crystal	space group	functional	E_f [eV per atom]	lab value
Ag4AsHg4O16V3	Cmc21	r2SCAN meta-GGA	-1.29	-
MgGa2N2	R-3m	r2SCAN meta-GGA	-0.66	-
Ga2Te3	Cc	r²SCAN+rVV10	-0.38	Ga2Te3 (F-43m): formation enthalpy = -199 kJ/mol (298 K, calorimetry)
LuSc22MoSe24S24	P1	r2SCAN meta-GGA	-1.65	-
Cs2SiI6	Fm-3m	r2SCAN meta-GGA	-0.96	-
Ir5MoPt3	R-3m	r2SCAN meta-GGA	-0.14	-
Hf4N4SbTe	P-3m1	r2SCAN meta-GGA	-1.55	-
C9CuHf2N2Ta8	R-3m	r2SCAN meta-GGA	-0.77	-
Ba4Ge5O22Ti4	C2/m	HSE06 hybrid DFT	-2.59	-
Ge15Ni16Te	Pm	r2SCAN meta-GGA	-0.19	-
H6MgS14Sc8Se2	C2	r2SCAN meta-GGA	-1.51	-
LiO23ScZr11	P1	r2SCAN meta-GGA	-3.59	-
AlGe2Pt4Si	P21	r2SCAN meta-GGA	-0.70	-
Ti2ReNi2Ga	P-3m1	r2SCAN meta-GGA	-0.51	-
Os2VGa	Fm-3m	r2SCAN meta-GGA	-0.32	-
AlCdMgN5Si2	P1	HSE06 hybrid DFT	-1.03	-
N3V12W	R-3	r2SCAN meta-GGA	-0.59	-
LT-H4Mg2Ni	-	r2SCAN meta-GGA	-0.30	-
OTlZr2	P-3m1	r2SCAN meta-GGA	-1.31	-
CoO4Zr	P2/c	r2SCAN meta-GGA	-2.30	-
BaHfSi3O9	P321	r2SCAN meta-GGA	-3.24	-
As2GaLu	P3m1	r²SCAN+rVV10	-0.79	-
BaNiO5Pr2	P4/mbm	r2SCAN meta-GGA	-2.92	-
Ru2ZnSn	P63/mmc	r²SCAN+rVV10	0.05	-